Computed values

monoclinic Ga2Al2N3As (No. 6); PET-OMat-S (machine-learned potential); atomic volume 14 Å³ per atom
cubic Cu2AuAl (No. 225), at 2.5 GPa; PET-OMat-S (machine-learned potential); softest optical mode frequency at q = 0 (negative if unstable) 152.7 cm⁻¹
KNaTa2Se6 (P4/mmm); DFT (PBEsol); atomic volume 26 Å³ per atom
monoclinic Rb2CoTe2O6 (No. 12); DFT (r2SCAN); largest atomic spin magnetic moment 2.710 μB